Simulation summary

At the WC level, monoclinic TiZrMgO$_5$ (001) [C2/m, no. 12] (10.2 Å film) (remark: doubtful: it includes the strain energy of another functional's geometry) shows a surface energy of 1.62 J/m².

At the DFT-LDA level, orthorhombic RbSb [P2$_1$2$_1$2$_1$, no. 19] shows a calculated widest gap near the Fermi level of 0.454 eV and a calculated gap between filled and empty levels of 0.454 eV. Experiment gives it a band gap of 0.88 eV.

At the vdW-DF-C09 level, tetragonal Al$_3$Ag$_5$ [I4mm, no. 107] shows a density of states within about 0.4 eV of the Fermi level of 0.257 states/eV per atom.

According to r2SCAN meta-GGA, niobium incorporated on the gold sublattice (next to 10 Au and 2 Sn) in rhombohedral SnAu$_5$ [R32, no. 155] (1 in 20) has a density of states within about 0.4 eV of the Fermi level of 0.356 states/eV per atom.

At the r2SCAN meta-GGA level, a neutral fluorine vacancy (2-fold site) in trigonal RbCsTeF$_6$ [P3, no. 143] (27-atom cell, from the pure elements) shows a formation energy of 4.22 eV.

At the PET-OMat-S (machine-learned potential) level, trigonal Al$_2$Cu$_3$Ag$_2$ [P3m1, no. 156] shows a shear modulus (Hill average) of 37.00 GPa, a Young's modulus (Hill average) of 99.52 GPa, an elastic constant C11 of 151.1 GPa, an elastic constant C12 of 90.00 GPa, an elastic constant C13 of 73.91 GPa and an elastic constant C33 of 185.2 GPa.

According to HISS, monoclinic Cr$_2$TiTe$_2$S$_4$ [Cm, no. 8] has a largest spin moment on one atom of 3.060 μB.

According to DFT (PBEsol), trigonal GaCu$_2$Ni$_3$ (11-20) [P-3m1, no. 164] (7.9 Å film) has a work function of 4.94 eV.

According to HSE06 hybrid DFT, a neutral native sulfur interstitial in hexagonal AlCdLa$_3$S$_7$ [P6$_3$, no. 173] (24-atom cell, from the pure elements) has a formation energy of 1.41 eV.

According to DFT (PBEsol), Li2Al2SeS3 [C2] has an electron effective mass of 0.42 electron masses.

According to r2SCAN meta-GGA, cobalt incorporated on the platinum sublattice (site 4 of 4) in tetragonal AuPt$_9$V$_2$ [P4/mmm, no. 123] (1 in 18) (remark: doubtful) has a lattice constant a of 3.901 Å, a lattice constant c of 11.81 Å, a mean distance from the doped site to its 12 nearest neighbours of 2.743 Å and a change in volume per atom of -0.816 %.

According to AM05, a neutral tantalum antisite on the aluminum site (site 2 of 2) in monoclinic NbTaAl$_2$O$_8$ [C2, no. 5] (24-atom cell) (remark: doubtful: the moment doesn't fit the electron count, so bands are partly filled on this k-mesh) has a calculated widest gap near the Fermi level of 2.722 eV and a calculated gap between filled and empty levels of 0.000 eV.

At the HSE06 hybrid DFT level, rhombohedral AgAu$_2$RhSc$_4$ (10-10) [R-3m, no. 166] (6.8 Å film) shows a calculated band gap of 0.00 eV.

At the MACE-MPA-0 (machine-learned potential) level, a neutral Sb vacancy (4-fold site) in RbMg4Sb3 [P4/mmm] (32-atom cell, from the pure elements) shows a formation energy of 2.07 eV.

According to r2SCAN+D3(BJ)-ATM, strontium incorporated on the scandium sublattice (site 1 of 3) in monoclinic Al$_4$GaSc$_3$N$_8$ [Cm, no. 8] (1 in 6) has a substitution energy of 5.14 eV.

According to DFT (PBEsol), monoclinic AlAg$_2$ (100) [C2/c, no. 15] (14.2 Å film) has a work function of 4.32 eV.

According to r2SCAN meta-GGA, tetragonal GaMgPd$_4$Y$_6$ [I4/mmm, no. 139] has a density of 6.448 g/cm³, a mean distance to the nearest neighbour of 3.014 Å, a lattice constant a of 4.988 Å, a lattice constant c of 21.80 Å, a mean distance from Mg to its 14 nearest neighbours of 3.346 Å and a mean distance from Ga to its 14 nearest neighbours of 3.371 Å.

According to r2SCAN meta-GGA, Ba3Sr4 [I4/mmm] has a lattice constant a of 4.993 Å and a lattice constant c of 33.59 Å.

According to HSE06 hybrid DFT, Mg substituting for In in TiIrRhIn [I-4m2] (1 in 8) has a density of states within about 0.4 eV of the Fermi level of 0.221 states/eV per atom.

According to TPSS, monoclinic Pt$_2$K$_2$RbCsTe$_4$ [C2, no. 5] (remark: doubtful) has a hole mass (harmonic mean over directions) of 0.900 m_e.

At the DFT (PBEsol) level, a (110)-cut slab of AgAu$_3$Sc$_2$ (about 12 Å thick, with Cu for the outermost Ag) shows a density of states within about 0.2 eV of the Fermi level of 0.550 states/eV per atom.

According to r2SCAN meta-GGA, the (10-11) surface of CoPt2Al4 [R-3m] (10.7 Å film) has a work function of 4.17 eV.

According to r2SCAN meta-GGA, tetragonal Cu$_5$Y$_4$La [P4/mmm, no. 123] has a lattice constant a of 3.496 Å and a lattice constant c of 17.52 Å.

At the r2SCAN+rVV10 level, NbMo3S2Se6 [P3m1] shows a lattice constant a of 3.313 Å and a lattice constant c of 25.66 Å.